Calculated properties

Calculations on AgCuHgGeS₄ (I-4) (uniaxial strain ∥ [100]: -2%) with DFT (PBEsol) yield a volume of 20.8 Å³ per atom.